{"compound": "bare (110)-oriented tungsten surface", "system": "surface W atom (bonded to 10 W, and to Ti of the adsorbate; 0.1 Å below the adsorbate-free surface's top heavy atom; W-W 2.63 to 3.27 Å, W-adsorbate Ti 3.26 Å) beside the adsorbed product of the step Ti(NMe2)4 → Ti(NMe2)3* + NMe2*, areal coverage of 0.88 per square nanometer", "method": "RPBE ΔSCF on r²SCAN+rVV10 geometries", "remark": "its lab check passed, but had no case like this; the product may have lower forms", "Fermi-referenced W 4f7/2 XPS binding energy calibrated to a single measured peak [eV]": 31.02, "W 4f7/2 BE shift from the substrate signal [eV]": -0.37}
{"compound": "amorphous SiO2 between W(110) electrodes with 1.8 more O per nm²", "system": "W atom (bonded to 10 W at 2.59 to 3.21 Å; in the electrode's outer plane) in a stack", "method": "r²SCAN ΔSCF", "remark": "atoms' shifts narrowly missed their lab check; one small model of the interface; the stack has a lower, rebuilt form", "XPS binding energy of W 4f7/2 with respect to the Fermi level, calibrated to a single experimental line [eV]": 30.66, "W 4f binding energy shift relative to the average peak position in the electrode interior [eV]": -0.44}
{"compound": "bare (0001)-oriented ruthenium surface", "system": "W atom (in C4O4W; bonded to 4 C, and to 4 Ru of the surface) of the adsorbed product of the step W(CO)5* → W(CO)4* + CO* (earlier: W(CO)6 dissociates at its bond to CO), areal coverage of 0.99 per square nanometer", "method": "RPBE ΔSCF on r²SCAN+rVV10 geometries", "remark": "its lab check passed, but had no case like this; its calibration, in a metal, may not carry over; the product may have lower forms; less sure for a transition metal in a compound", "Fermi-referenced W 4f7/2 XPS binding energy calibrated to a single measured peak [eV]": 30.95}
{"compound": "monoclinic HfO2(010) between W(110) electrodes", "system": "W atom (bonded to 10 W at 2.58 to 3.17 Å and 1 Hf at 2.92 Å; in the electrode's outer plane) in a stack", "method": "r²SCAN ΔSCF", "remark": "atoms' shifts narrowly missed their lab check; one small model of the interface", "XPS binding energy of W 4f7/2 with respect to the Fermi level, calibrated to a single experimental line [eV]": 30.38, "W 4f binding energy shift relative to the average peak position in the electrode interior [eV]": -0.65}
{"compound": "bare tetragonal W2N(001), of the β-Mo2N type", "system": "surface W atom (bonded to 3 N; 0.3 Å below the surface's top heavy atom; one of 8 alike)", "method": "r²SCAN ΔSCF on r²SCAN+rVV10 geometries", "remark": "its lab check passed, but had no case like this; the surface is metastable, as it has a lower form; its calibration, in a metal, may not carry over", "Fermi-referenced W 4f7/2 XPS binding energy calibrated to a single measured peak [eV]": 31.97}
{"compound": "bare (110)-oriented molybdenum surface", "system": "W atom (in F5W; bonded to 5 F, and to 2 Mo of the surface) of the adsorbed product of the step WF6 → WF5* + F*, areal coverage of 0.89 per square nanometer", "method": "PBEsol ΔSCF on r²SCAN+rVV10 geometries", "remark": "its lab check passed, but had no case like this; its calibration, in a metal, may not carry over; the product may have lower forms; less sure for a transition metal in a compound", "Fermi-referenced W 4f7/2 XPS binding energy calibrated to a single measured peak [eV]": 32.78}
{"compound": "amorphous Al₂O₃ film with W(110) top and bottom electrodes and 6.2 × 10¹⁴ cm⁻² of extra oxygen", "system": "W atom (bonded to 1 O at 2.11 Å and 10 W at 2.63 to 3.19 Å; in the electrode's outer plane) in a stack", "method": "r²SCAN ΔSCF", "remark": "atoms' shifts narrowly missed their lab check; one small model of the interface; the stack has a lower, rebuilt form", "XPS binding energy of W 4f7/2 with respect to the Fermi level, calibrated to a single experimental line [eV]": 31.17, "W 4f binding energy shift relative to the average peak position in the electrode interior [eV]": 0.06}
{"compound": "single-layer WSe₂ with an amorphous Al₂O₃ overlayer", "system": "mean line of the regular W atoms inside the monolayer WSe2 in a stack", "method": "PBEsol ΔSCF on HSE06+D3(BJ) geometries", "remark": "one small model of the interface", "core-level W 4f7/2 binding energy (from the valence band maximum of monolayer WSe2, calibrated to one measured line) [eV]": 31.60}
{"compound": "a-Al₂O₃-coated a-InGa₃Zn₂O₈", "system": "added W atom (bonded to 5 O at 1.78 to 1.94 Å; 2.3 Å into the amorphous InGa3Zn2O8 from the interface) at W on Ga's site with added H (charge +4; 2.8 Å into the amorphous InGa3Zn2O8 from the interface) in a stack", "method": "r²SCAN ΔSCF on HSE06 geometries", "remark": "atoms' shifts narrowly missed their lab check; one small model of the interface; includes a wider rearrangement of the stack; a lower structure may be missing; a final state kept from drawing electrons into an empty level", "W 4f7/2 binding energy relative to the valence band maximum of amorphous InGa₃Zn₂O₈, calibrated to one measured peak [eV]": 33.84}
{"compound": "bare (110) face of NiAl", "system": "W atom (bonded to 6 F, and to Ni of the surface) of intact adsorbed WF6, areal coverage of 1.08 per square nanometer", "method": "r²SCAN ΔSCF on r²SCAN+rVV10 geometries", "remark": "its lab check passed, but had no case like this; partly dissociated, with a bond stretched by over 18%; may be in another magnetic state; its calibration, in a metal, may not carry over; at best metastable, as a reacted form is lower; less sure for a transition metal in a compound", "Fermi-referenced W 4f7/2 XPS binding energy calibrated to a single measured peak [eV]": 33.79}
{"compound": "bare WC(0001), ending in W", "system": "surface W atom (bonded to 6 C; 2.8 Å below the surface's top heavy atom; one of 12 alike)", "method": "PBEsol ΔSCF on r²SCAN+rVV10 geometries", "remark": "its lab check passed, but had no case like this; the slab is probably too thin, so it may be 0.4 eV off; its calibration, in a metal, may not carry over", "Fermi-referenced W 4f7/2 XPS binding energy calibrated to a single measured peak [eV]": 31.71}
{"compound": "bare Si(100) slab with p(2×2) dimer buckling", "system": "W atom (in C5O5W; bonded to 5 C, and to Si of the surface) of reacted W(CO)6 (split into C5O5W (on Si) and CO (on Si)), areal coverage of 0.85 per square nanometer", "method": "r²SCAN ΔSCF on r²SCAN+rVV10 geometries", "remark": "its lab check passed, but had no case like this; its calibration, in a metal, may not carry over; other products may be lower; less sure for a transition metal in a compound", "W 4f7/2 core ionization energy (relative to the vacuum level of the surface with no adsorbate, calibrated using one experimental peak) [eV]": 36.62}
{"compound": "o-phase Hf₀.₅Zr₀.₅O₂ with W(001) top and bottom electrodes", "system": "W atom (bonded to 13 W at 2.59 to 3.26 Å; 1.4 Å into the electrode from the electrode's outer plane that the polarization points towards) in a stack", "method": "PBEsol ΔSCF on r²SCAN geometries", "remark": "atoms' shifts narrowly missed their lab check; one small model of the interface", "XPS binding energy of W 4f7/2 with respect to the Fermi level, calibrated to a single experimental line [eV]": 30.93, "W 4f binding energy shift relative to the average peak position in the electrode interior [eV]": -0.11, "W 4f core-level shift in the initial-state approximation, referenced to the mean line inside the electrode [eV]": -0.12, "core-hole screening contribution to the W 4f binding energy shift from the average line position inside the electrode [eV]": 0.01}
{"compound": "β-Si₃N₄(0001) surface with 6.0 NH₂ and 6.0 NH groups per nm²", "system": "W atom (in F4H2NW; bonded to 4 F and N, and to N of the surface) of the adsorbed product of the step N-WF5* + NH3 → N-WF4(NH2)* + HF (earlier: WF6 binds at N-H and loses F as HF), areal coverage of 0.67 per square nanometer", "method": "HSE06 ΔSCF on r²SCAN+rVV10 geometries", "remark": "its lab check passed, but had no case like this; its calibration, in a metal, may not carry over; the product may have lower forms; less sure, as electrons probably drifted into a level that the hole pulls down; functionals disagree widely; less sure for a transition metal in a compound", "W 4f7/2 core ionization energy (relative to the vacuum level of the surface with no adsorbate, calibrated using one experimental peak) [eV]": 39.28}
{"compound": "bare (110) face of RuAl", "system": "W atom (bonded to 6 Cl) of intact adsorbed WCl6, areal coverage of 1.00 per square nanometer", "method": "r²SCAN ΔSCF on r²SCAN+rVV10 geometries", "remark": "its lab check passed, but had no case like this; its calibration, in a metal, may not carry over; at best metastable, as a reacted form is lower; less sure for a transition metal in a compound", "Fermi-referenced W 4f7/2 XPS binding energy calibrated to a single measured peak [eV]": 32.71}
{"compound": "CH₃-terminated α-cristobalite SiO₂(101) (4.9 Si-CH₃/nm²)", "system": "W atom (in F5W; bonded to 5 F, and to C of the surface) of reacted WF6 (split into CH3F5W (with CH3 from the slab, with no bond to the surface) and F (on Si)), areal coverage of 0.61 per square nanometer", "method": "HSE06 ΔSCF on r²SCAN+rVV10 geometries", "remark": "its lab check passed, but had no case like this; its calibration, in a metal, may not carry over; other products may be lower; less sure, as electrons probably drifted into a level that the hole pulls down; functionals disagree widely; less sure for a transition metal in a compound", "W 4f7/2 core ionization energy (relative to the vacuum level of the surface with no adsorbate, calibrated using one experimental peak) [eV]": 43.69}